MgRu<sub>2</sub>O<sub>6</sub> (1 0 0) surface [No. 136], 2 O termination above O, from the bulk band edges; HSE06; ionisation energy: 7.30 eV
AgInTeSe [Cc], (110) surface, ending in Ag over Te, from the bulk band edges; HSE06; ionisation energy: 5.60 eV
CaMoO4 [I41/amd], (100) surface, ending in O over CaMoO2, from the bulk band edges; r2SCAN; ionisation energy: 8.15 eV
Zn<sub>2</sub>Sn<sub>2</sub>As<sub>3</sub>P (0 0 1) surface [No. 5], half a layer of As termination above Zn, from the bulk band edges; HSE06; ionisation energy: 4.94 eV
NiSi<sub>64</sub> (1 0 0) surface [No. 215], NiSi<sub>8</sub> termination above 8 Si, from the bulk band edges; HSE06; ionisation energy: 5.20 eV
Cs<sub>2</sub>KMoF<sub>6</sub> (1 1 1) surface [No. 225], half a layer of K termination above Cs, from the bulk band edges; HSE06; ionisation energy: 3.10 eV
GdY15O24 [C2], (001) surface, ending in YO3 over GdY, from the bulk band edges; r2SCAN; ionisation energy: 4.99 eV
Cd<sub>2</sub>SeS (1 0 2) surface [No. 122], Cd<sub>2</sub>SeS termination above Cd<sub>2</sub>SeS, from the bulk band edges; r2SCAN+rVV10; ionisation energy: 6.14 eV
15R-ZnS (01-12) surface [No. 160], half a layer of Zn termination above S, Zn and S, from the bulk band edges; r2SCAN; ionisation energy: 6.38 eV; vs observed: ZnS (phase not stated): ionisation energy = 7.5 eV
chalcopyrite CuBSe<sub>2</sub> (1 0 2) surface, Se termination above Cu<sub>2</sub>B<sub>2</sub>Se<sub>2</sub>, from the bulk band edges; HSE06; ionisation energy: 5.52 eV
CaY2O4 [Fd-3m], (311) surface, ending in half a plane of Y over 3 O, from the bulk band edges; HSE06; ionisation energy: 5.77 eV
MgHg<sub>3</sub>Te<sub>4</sub> (1 1 0) surface [No. 31], HgTe termination above HgTe, HgTe and MgTe, from the bulk band edges; HSE06; ionisation energy: 5.52 eV
Ge<sub>3</sub>Si<sub>13</sub> (1 2 -1) surface [No. 1], GeSi<sub>7</sub> termination above Ge<sub>2</sub>Si<sub>6</sub>, from the bulk band edges; r2SCAN; ionisation energy: 5.06 eV
MgP<sub>4</sub> (0 0 1) surface [No. 14], half a layer of P termination above 2 P, from the bulk band edges; HSE06; ionisation energy: 5.68 eV
Ba<sub>3</sub>Y(BO<sub>3</sub>)<sub>3</sub> (10-11) surface [No. 148], half a layer of YO<sub>2</sub> termination above 2 O, from the bulk band edges; HSE06; ionisation energy: 6.88 eV
stannite Cu<sub>2</sub>MnSnSe<sub>4</sub> (1 1 0) surface [No. 121], 0.5 Se (out of Cu<sub>2</sub>Se<sub>2</sub>) termination above MnSnSe<sub>2</sub>, from the bulk band edges; HSE06; ionisation energy: 5.69 eV
KAl<sub>2</sub>Br<sub>7</sub> (0 1 0) surface [No. 14], 2 Br termination above KBr<sub>2</sub>, from the bulk band edges; r2SCAN+rVV10; ionisation energy: 7.34 eV
β-NaCaAlF<sub>6</sub> (10-10) surface, F termination above F, F and NaCaAl, from the bulk band edges; HSE06; ionisation energy: 10.95 eV
BiF3 [P-3c1], (10-10) surface, ending in F over BiF, F, F and BiF, from the bulk band edges; HSE06; ionisation energy: 8.61 eV
Sr3Ti2O5F4 [I4/mmm], (101) surface, ending in F over TiO, from the bulk band edges; r2SCAN; ionisation energy: 6.68 eV
LaInO<sub>3</sub> (10-10) surface [No. 194], InO<sub>2</sub> termination above La<sub>2</sub>O<sub>2</sub>, from the bulk band edges; r2SCAN; ionisation energy: 5.93 eV
Fe<sub>2</sub>GeO<sub>4</sub> (1 1 0) surface [No. 88], Ge termination above Fe<sub>2</sub>O<sub>4</sub>, from the bulk band edges; r2SCAN+U; ionisation energy: 4.39 eV
Mg<sub>2</sub>OSe (0 1 0) surface [No. 59], Mg<sub>2</sub>OSe termination above Mg<sub>2</sub>OSe, from the bulk band edges; r2SCAN; ionisation energy: 4.77 eV
Bi<sub>2</sub>TeO<sub>6</sub> (1 1 0) surface [No. 64], O termination above Bi, from the bulk band edges; HSE06; ionisation energy: 7.64 eV
Ba<sub>2</sub>PdO<sub>3</sub> (1 1 0) surface [No. 71], Ba<sub>2</sub>PdO<sub>2</sub> termination above O, from the bulk band edges; HSE06; ionisation energy: 3.20 eV
AgCuAl<sub>2</sub>Te<sub>4</sub> (1 1 0) surface [No. 82], Te termination above CuAlTe, from the bulk band edges; HSE06; ionisation energy: 5.56 eV
ZnCoPdO<sub>4</sub> (1 0 1) surface [No. 74], half a layer of Co termination above Zn, from the bulk band edges; r2SCAN; ionisation energy: 4.41 eV
BaNi3V2O8(OH)2 [R-3m], (01-12) surface, ending in H over half a plane of Ni and O, from the bulk band edges; r2SCAN+U; ionisation energy: 5.49 eV
In3AlAs4 [P-43m], (210) surface, ending in half a plane of In over As, from the bulk band edges; r2SCAN+rVV10; ionisation energy: 5.24 eV
Ca<sub>2</sub>NI (10-12) surface [No. 194], half a layer of Ca termination above CaI, from the bulk band edges; HSE06; ionisation energy: 4.14 eV
Sr<sub>2</sub>Ca<sub>2</sub>As<sub>2</sub>O (1 1 0) surface [No. 139], half a layer of Ca termination above Sr<sub>2</sub>As<sub>2</sub>O, from the bulk band edges; HSE06; ionisation energy: 2.66 eV
Ho<sub>2</sub>Zn(SO<sub>4</sub>)<sub>2</sub>(TeO<sub>3</sub>)<sub>2</sub> (0 0 1) surface [No. 2], Ho termination above O, from the bulk band edges; HSE06 (remark: 4f levels left out); ionisation energy: 8.62 eV